Calculated properties

r2SCAN+rVV10 predicts that 3R-Ta₂CS₂ (remark: metallic, and in good metals electrons carry most of the heat) has a bulk/shear modulus ratio of 1.56, a vl of 3.88 km/s, a transverse sound velocity of 2.28 km/s, an average acoustic velocity of 2.53 km/s, a θ_Debye of 298 K and a minimum lattice thermal conductivity κ_min of 0.74 W/m-K. DFT (r2SCAN) gives La4Pd12Si [Im-3m] (remark: metallic, and in good metals electrons carry most of the heat) a bulk/shear modulus ratio of 4.79, a vl of 4.02 km/s, a transverse sound velocity of 1.63 km/s, an average acoustic velocity of 1.84 km/s, a θ_Debye of 207 K and a minimum lattice thermal conductivity κ_min of 0.58 W/m-K. DFT (r2SCAN) gives SrYAgS₃ (strontium yttrium silver sulfide) [C2/m, No. 12] a bulk/shear modulus ratio of 2.03, a vl of 4.83 km/s, a transverse sound velocity of 2.64 km/s, an average acoustic velocity of 2.94 km/s, a θ_Debye of 306 K and a minimum lattice thermal conductivity κ_min of 0.69 W/m-K. r2SCAN+rVV10 predicts that La₄SnSeS₂ [P2/m, No. 10] (remark: metallic, and in good metals electrons carry most of the heat) has a bulk/shear modulus ratio of 1.81, a vl of 4.54 km/s, a transverse sound velocity of 2.56 km/s, an average acoustic velocity of 2.85 km/s, a θ_Debye of 278 K and a minimum lattice thermal conductivity κ_min of 0.58 W/m-K. r2SCAN+U predicts that CoGeTeO6 [P-31c] has a bulk/shear modulus ratio of 2.07, a vl of 6.46 km/s, a transverse sound velocity of 3.50 km/s, an average acoustic velocity of 3.91 km/s, a θ_Debye of 526 K and a minimum lattice thermal conductivity κ_min of 1.5 W/m-K. r2SCAN+U+rVV10 gives TiOBr [Pmmn, No. 59] a bulk/shear modulus ratio of 1.57, a vl of 4.30 km/s, a transverse sound velocity of 2.52 km/s, an average acoustic velocity of 2.80 km/s, a θ_Debye of 313 K and a minimum lattice thermal conductivity κ_min of 0.73 W/m-K. DFT (r2SCAN) predicts that Mg2As2O5 [P-1] has a bulk/shear modulus ratio of 1.61, a vl of 5.09 km/s, a transverse sound velocity of 2.97 km/s, an average acoustic velocity of 3.29 km/s, a θ_Debye of 415 K and a minimum lattice thermal conductivity κ_min of 1.1 W/m-K. r2SCAN+rVV10 gives AgAu₂SiTe₄ [I-42m, No. 121] (remark: metallic, and in good metals electrons carry most of the heat) a bulk/shear modulus ratio of 4.93, a vl of 3.19 km/s, a transverse sound velocity of 1.27 km/s, an average acoustic velocity of 1.44 km/s, a θ_Debye of 139 K and a minimum lattice thermal conductivity κ_min of 0.34 W/m-K.